Simulation summary

Q: What does r²SCAN with HSE06 band edges give for Lu₃Si₅/InGaP₂(001) (remark: this method failed a lab check: a barrier's change between two contacts on one III–V crystal; this method failed a lab check: a barrier's change between two nitrides or other such compounds on Si or Ge)?
A: The electron barrier height is 0.55 eV and the hole barrier height is 1.18 eV.

Q: What does r²SCAN with HSE06 band edges give for LaSi₂/Ge(001)?
A: The electron barrier height is 0.38 eV and the hole barrier height is 0.27 eV.

Q: What does HSE give for the interface between Pt(001) and GaN(0001) (remark: the cell has a built-in field; an idealized interface; the same calculation in r2SCAN failed its lab check on Si and Ge)?
A: The electron Schottky barrier height is 2.04 eV and the barrier height for hole injection from the contact is 1.16 eV.

Task: estimate the r²SCAN+rVV10 with HSE06 band edges result for Ca₂Si(001) [Pnma] with an YCo₅(101̄0) [P6/mmm] overlayer (remark: this method failed a lab check: a barrier's change between two metals on one substrate).
Answer: electron barrier height 0.78 eV and hole barrier height -0.10 eV